Simulation summary

Calculations on Mg2Cd3S3Se2 in Imm2 with vdW-DF-cx (remark: doubtful: it includes the strain energy of another functional's geometry) yield an energy of formation of -0.93 eV/atom.
Calculations on NbCoGe in P63mc with LDA (remark: doubtful: it includes the strain energy of another functional's geometry) yield an energy of formation of -0.50 eV/atom.
Calculations on La3SbO3 in C2/m with r2SCAN yield an energy of formation of -3.14 eV/atom.
Calculations on Ba4Ca5Se3Te6 in C2 with r2SCAN+D4 (remark: doubtful: it includes the strain energy of another functional's geometry) yield an energy of formation of -2.05 eV/atom.
Calculations on HfTiBr6 in P-31m with r2SCAN+D3(BJ) yield an energy of formation of -1.70 eV/atom.
Calculations on TaSn2S4Se2 in Cm with MS-PBEl (remark: doubtful: it includes the strain energy of another functional's geometry) yield an energy of formation of -0.44 eV/atom.
With r2SCAN, we obtain for SrAg2Al2 in I4/mmm an energy of formation of -0.25 eV/atom.
Calculations on GaAlO3 in R3c with PBEsol yield an energy of formation of -2.55 eV/atom.
Calculations on YTiNbIr2 in I-4m2 with LDA (remark: doubtful: it includes the strain energy of another functional's geometry) yield an energy of formation of -0.67 eV/atom.
With r2SCAN, we obtain for Sn2GeTe4 in C2/m an energy of formation of -0.13 eV/atom.
Calculations on Pb3SSe2 in P21/m with PET-OMAD-S (machine-learned potential) yield an energy of formation of -0.53 eV/atom.
With PBEsol, we obtain for CsCdBiBr6 in P312 an energy of formation of -1.18 eV/atom.
Calculations on MoWRu4Ni4 in Amm2 with r2SCAN yield an energy of formation of 0.18 eV/atom.
Calculations on BaLa2Zn3 in P4/mmm with PET-OMAD-S (machine-learned potential) (remark: doubtful: it relaxed to a cell whose proportions differ from the given one's by over 8%) yield an energy of formation of -0.28 eV/atom.
Calculations on Tl2Cu2GeTe4 in Fmm2 with PBEsol yield an energy of formation of -0.12 eV/atom.
With optB88-vdW, we obtain for Cr2WMoN4 in P3m1 (remark: doubtful: it includes the strain energy of another functional's geometry) an energy of formation of -0.58 eV/atom.
With r2SCAN, we obtain for Ca6Si2NF in Fm-3m an energy of formation of -1.24 eV/atom.
With LDA, we obtain for CrClBr2 in C2/m (remark: doubtful: it includes the strain energy of another functional's geometry) an energy of formation of -1.15 eV/atom.
With HSE06, we obtain for Rb2SnZn2Te4 in C2/m an energy of formation of -0.74 eV/atom.
Calculations on HfZr4Zn5 in P4/mmm with MACE-MPA-0 (machine-learned potential) yield an energy of formation of -0.27 eV/atom.
Calculations on Sn2HfSiO6 in R3 with rMS-RPBEl (remark: doubtful: it includes the strain energy of another functional's geometry) yield an energy of formation of -2.13 eV/atom.
With LDA, we obtain for Hf3TiSe8 in R-3m (remark: doubtful: it includes the strain energy of another functional's geometry) an energy of formation of -1.29 eV/atom.
With r2SCAN, we obtain for Sc3Sn2Si3 in P-62m an energy of formation of -0.43 eV/atom.
With MS-B86bl, we obtain for TiNbMoAl2 in P-1 (remark: doubtful: it includes the strain energy of another functional's geometry) an energy of formation of -0.25 eV/atom.